First-principles data

compound; symmetry; system; theory; calculated direct gap Eg,dir [eV]; observed
SrZnB2O5; C2; -; GW (G₀W₀@r2SCAN); 6.886; -
In2O3; Pbcn; +3% biaxial strain in the (010) plane, other dimensions held; optB88-vdW; 0.731; unstrained In2O3 (cubic, Ia-3): band gap = 2.8 eV (direct)
dolomite CaMgC₂O₆; R-3, no. 148; +1.5% strain along the [0001] axis, no transverse cell relaxation; LDA; 5.375; -
Sc₂InGaO₆; P-3m1, no. 164; -2% uniaxial strain parallel to [0001]; RS-DDH; 4.116; -